Simulation summary

A surface Ga atom (bonded to 3 O, and to N of the adsorbate; level with the adsorbate-free surface's top heavy atom; Ga-O 1.78 to 1.88 Å, Ga-adsorbate N 2.05 Å) beside reacted SiMe2(NMe2)2 (split into C4H12NSi (on Ga and O) and C2H6N (on Ga)) on clean β-Ga<sub>2</sub>O<sub>3</sub>(010) surface (coverage 0.73 per nm²) was studied in r2SCAN ΔSCF on r2SCAN+rVV10 geometries (remark: its lab check passed, but had no case like this; the surface is metastable, as it has a lower form; its calibration, in a metal, may not carry over; other products may be lower), where its Ga 2p3/2 BE (vs. E<sub>vac</sub> of the adsorbate-free surface, one-point calibration to experiment) equals 1122.92 eV. Within r2SCAN ΔSCF on r2SCAN+rVV10 geometries, a surface Ga atom (bonded to 3 O, and to N of the adsorbate; 1.5 Å below the adsorbate-free surface's top heavy atom) beside the adsorbed product of the step O-SnMe(NMe2)2* + H2O → O-SnMe(NMe2)(OH)* + HNMe2 (earlier: SnMe(NMe2)3 binds at O-H and loses NMe2 as HNMe2) on amorphous InGaZnO4 with 6.9 OH per nm² (coverage 0.86 per nm²) (remark: its lab check passed, but had no case like this; one small patch, and a learned potential made the glass; the surface is metastable, as it has a lower form; its calibration, in a metal, may not carry over; the product may have lower forms) is found to have a Ga 2p3/2 BE (vs. E<sub>vac</sub> of the adsorbate-free surface, one-point calibration to experiment) of 1122.29 eV. Within r2SCAN ΔSCF on r2SCAN+rVV10 geometries, a surface Ga atom (bonded to 3 N, and to O of the adsorbate; 0.1 Å above the adsorbate-free surface's top heavy atom) beside reacted H2O (split into OH (on Ga) and H (on N)) on bare GaN(10-10) surface (coverage 1.01 per nm²) (remark: its lab check passed, but had no case like this; its calibration, in a metal, may not carry over; other products may be lower) is found to have a Ga 2p3/2 BE (vs. E<sub>vac</sub> of the adsorbate-free surface, one-point calibration to experiment) of 1121.71 eV. Within PBEsol ΔSCF on r2SCAN+rVV10 geometries, a surface Ga atom (bonded to 3 As, and to N of the adsorbate; 0.3 Å below the adsorbate-free surface's top heavy atom; one of 2 alike) beside intact adsorbed Hf(NMe2)4 on bare GaAs(110) surface (coverage 0.74 per nm²) (remark: its lab check passed, but had no case like this; its calibration, in a metal, may not carry over) is found to have a Ga 2p3/2 BE (vs. E<sub>vac</sub> of the adsorbate-free surface, one-point calibration to experiment) of 1121.65 eV. A Ga atom (in C4H12GaN2; bonded to 2 N, and to 2 O of the surface) of the adsorbed product of the step O-H* + Ga(NMe2)3 → O-Ga(NMe2)2* + HNMe2 on hydroxylated m-HfO<sub>2</sub>(-111) with terminal and bridging OH coverages of 2.3 and 2.3 nm⁻² (coverage 0.76 per nm²) was studied in PBEsol ΔSCF on r2SCAN+rVV10 geometries (remark: its lab check passed, but had no case like this; its calibration, in a metal, may not carry over; the product may have lower forms), where its Ga 2p3/2 BE (vs. E<sub>vac</sub> of the adsorbate-free surface, one-point calibration to experiment) equals 1122.09 eV. A Ga atom (in Cl2Ga; bonded to 2 Cl, and to Co and Si of the surface) of reacted GaCl3 (split into Cl2Ga (on Co and Si) and Cl (on Co and Si)) on bare CoSi2(111), ending in a Si-Co-Si trilayer (coverage 0.91 per nm²) was studied in PBEsol ΔSCF on r2SCAN+rVV10 geometries (remark: its lab check passed, but had no case like this; its calibration, in a metal, may not carry over; other products may be lower), where its BE(Ga 2p3/2) relative to the Fermi edge with single-line experimental calibration equals 1117.19 eV. Within RPBE ΔSCF on r2SCAN+rVV10 geometries, a Ga atom (in C2H6Ga; bonded to 2 C, and to 3 Co of the surface) of the adsorbed product of the step GaMe3 → GaMe2* + Me* on clean Co(0001) (coverage 1.19 per nm²) (remark: its lab check passed, but had no case like this; its calibration, in a metal, may not carry over; the product may have lower forms) is found to have a BE(Ga 2p3/2) relative to the Fermi edge with single-line experimental calibration of 1116.13 eV. A Ga atom (in C2H6Ga; bonded to 2 C, and to F and O of the surface) of reacted GaMe3 (split into C2H6Ga (on F and O) and CH3 (on Zn)) on fluorinated w-ZnO(10-10), 11.9 F nm⁻² (coverage 0.75 per nm²) was studied in PBEsol ΔSCF on r2SCAN+rVV10 geometries (remark: its lab check passed, but had no case like this; the surface is metastable, as it has a lower form; its calibration, in a metal, may not carry over; other products may be lower), where its Ga 2p3/2 BE (vs. E<sub>vac</sub> of the adsorbate-free surface, one-point calibration to experiment) equals 1123.31 eV.